Simulation summary

Q: What does DD-RSH-CAM give for beryllium replacing indium (Be_In) in cubic indium(III) oxide (at the 24d position, 6 × O at ⟨d⟩ = 2.19 Å) (remark: this method missed its lab check)?
A: The q_max (stable charge states) is 3 e and the lower limit of the stable charge states is -1 e.

Q: What does r2SCAN with HSE06 band edges give for bromine replacing nitrogen (Br_N) in gallium(III) nitride (remark: a further charge may be stable)?
A: The q_max (stable charge states) is 2 e and the lower limit of the stable charge states is 0.00 e.

Task: estimate the DFT-HSE06 result for the aluminum interstitial (Alᵢ) in cubic diamond (carbon) (remark: a lower state may be missing; this method missed its lab check).
Answer: q_max (stable charge states) 3 e and lower limit of the stable charge states -2 e

Task: estimate the DFT-HSE06 result for interstitial O in rutile MgF2 (space group P42/mnm) (remark: a lower state may be missing; this method missed its lab check).
Answer: q_max (stable charge states) 1 e

Task: estimate the DD-RSH-CAM result for nitrogen replacing oxygen (N_O) in hafnia (space group P4₂/nmc) (remark: a further charge may be stable; this method missed its lab check).
Answer: q_max (stable charge states) 5 e and lower limit of the stable charge states -1 e

Task: estimate the DFT-HSE06 result for chlorine replacing sulfur (Cl_S) in Ge₄Se₃S (space group P1̄) (alloy with ordered site occupancies) (remark: a further charge may be stable; this method missed its lab check).
Answer: q_max (stable charge states) 1 e and lower limit of the stable charge states 0.00 e

Q: What does r2SCAN+rVV10 with HSE06 band edges give for a substitutional copper impurity at the boron site in h-BN (remark: a further charge may be stable; this method missed its lab check)?
A: The q_max (stable charge states) is 1 e and the lower limit of the stable charge states is -2 e.

Task: estimate the DD-RSH-CAM result for the magnesium interstitial (Mgᵢ) in m-zirconium dioxide (remark: a lower state may be missing; a further charge may be stable; this method missed its lab check).
Answer: q_max (stable charge states) 2 e and lower limit of the stable charge states 0.00 e

Task: estimate the r2SCAN+rVV10 with HSE06 band edges result for tellurium replacing arsenic (Te_As) in indium(III) arsenide (remark: a further charge may be stable; this method missed its lab check).
Answer: q_max (stable charge states) 1 e and lower limit of the stable charge states 0.00 e

Q: What does r2SCAN+rVV10 with HSE06 band edges give for gallium replacing cadmium (Ga_Cd) in hexagonal cadmium sulphide (remark: this method missed its lab check)?
A: The q_max (stable charge states) is 1 e and the lower limit of the stable charge states is 0.00 e.

Task: estimate the r2SCAN+rVV10 with HSE06 band edges result for the nitrogen interstitial (Nᵢ) in 2H-tungsten disulphide (remark: a lower state may be missing).
Answer: q_max (stable charge states) 0.00 e and lower limit of the stable charge states -1 e

Q: What does DFT-HSE06 give for a substitutional cadmium impurity (Cd_Ge) in germanium (remark: a further charge may be stable; this method missed its lab check)?
A: The q_max (stable charge states) is 0.00 e.

Q: What does r2SCAN with HSE06 band edges give for Ge on Ga's site in CuAu-ordered GaAlAs2 (space group P-4m2) (an ordered alloy) (remark: a further charge may be stable; this method missed its lab check)?
A: The q_max (stable charge states) is 1 e and the lower limit of the stable charge states is 0.00 e.

Q: What does DFT-HSE06 give for Mn on Si's site in Si2ON2 (space group Cmc21) (remark: this method missed its lab check)?
A: The q_max (stable charge states) is 1 e and the lower limit of the stable charge states is -2 e.

Task: estimate the DFT-HSE06 result for gadolinium replacing aluminum (Gd_Al) in aluminum nitride.
Answer: q_max (stable charge states) 1 e and lower limit of the stable charge states 0.00 e

Task: estimate the r2SCAN+rVV10 with HSE06 band edges result for B on W's site in 2H-WSe2 (space group P63/mmc) (remark: this method missed its lab check).
Answer: q_max (stable charge states) 0.00 e and lower limit of the stable charge states -2 e

Task: estimate the DD-RSH-CAM result for magnesium replacing tellurium (Mg_Te) in α-tellurium dioxide (remark: a further charge may be stable).
Answer: q_max (stable charge states) 0.00 e and lower limit of the stable charge states -2 e

Task: estimate the DD-RSH-CAM result for interstitial Ta in zinc-blende AlP (space group F-43m) (remark: a lower state may be missing; a charge may not be stable; this method missed its lab check).
Answer: q_max (stable charge states) 3 e and lower limit of the stable charge states -1 e

Q: What does DFT-HSE06 give for C on O's site in α-Ga2O3 (space group R-3c) (remark: a further charge may be stable)?
A: The q_max (stable charge states) is 4 e and the lower limit of the stable charge states is -2 e.

Task: estimate the r2SCAN with HSE06 band edges result for interstitial Mo in B4C (space group Cm) (remark: a lower state may be missing).
Answer: q_max (stable charge states) 2 e and lower limit of the stable charge states -2 e

Q: What does DD-RSH-CAM give for the ruthenium interstitial (Ruᵢ) in In₄AsP₃ (space group P4̄3m) (alloy with ordered site occupancies) (remark: a lower state may be missing; a charge may not be stable; this method missed its lab check)?
A: The q_max (stable charge states) is 2 e.

Q: What does DFT-HSE06 give for the lithium interstitial (Liᵢ) in zinc(II) oxide (remark: a lower state may be missing; this method missed its lab check)?
A: The q_max (stable charge states) is 1 e and the lower limit of the stable charge states is 0.00 e.

Task: estimate the DFT-HSE06 result for sodium replacing gallium (Na_Ga) in indium gallium zinc oxide (space group R3m) (remark: a further charge may be stable).
Answer: q_max (stable charge states) 0.00 e and lower limit of the stable charge states -2 e

Q: What does DFT-HSE06 give for the fluorine interstitial (Fᵢ) in magnesia (remark: a lower state may be missing; the guest may have taken a host atom's site; a charge may not be stable; a further charge may be stable; this method missed its lab check)?
A: The q_max (stable charge states) is 1 e.

Q: What does DD-RSH-CAM give for Mo on W's site in WO3 (space group P21/c) (remark: the carriers may be the host's own; a charge may not be stable; a further charge may be stable)?
A: The q_max (stable charge states) is 2 e.

Q: What does DFT-HSE06 give for carbon replacing niobium (C_Nb) in B-niobium(V) oxide (space group C2/c) (remark: not checked against measurements)?
A: The q_max (stable charge states) is 3 e and the lower limit of the stable charge states is -1 e.

Task: estimate the r2SCAN with HSE06 band edges result for zirconium replacing silicon (Zr_Si) in quartz (silicon dioxide) (space group P3₂21) (remark: a further charge may be stable).
Answer: q_max (stable charge states) 1 e

Q: What does DD-RSH-CAM give for the gold interstitial (Auᵢ) in C-type yttria (remark: a lower state may be missing; the carriers may be the host's own; a charge may not be stable; a further charge may be stable; this method missed its lab check)?
A: The q_max (stable charge states) is 5 e.

Task: estimate the DD-RSH-CAM result for lanthanum replacing tantalum (La_Ta) in tantalum(V) nitride (space group Cmcm) (8f Wyckoff site, 6 N neighbours, mean distance 2.09 Å).
Answer: q_max (stable charge states) 4 e and lower limit of the stable charge states -2 e

Task: estimate the DFT-HSE06 result for gold replacing gallium (Au_Ga) in gallium(III) arsenide.
Answer: q_max (stable charge states) 0.00 e and lower limit of the stable charge states -2 e

Q: What does DFT-HSE06 give for the chromium interstitial (Crᵢ) in zincblende boron phosphide (space group F4̄3m) (remark: a lower state may be missing; a charge may not be stable; this method missed its lab check)?
A: The q_max (stable charge states) is 2 e.

Task: estimate the DD-RSH-CAM result for silicon replacing lithium (Si_Li) in ferroelectric LN (remark: a further charge may be stable).
Answer: q_max (stable charge states) 3 e and lower limit of the stable charge states 0.00 e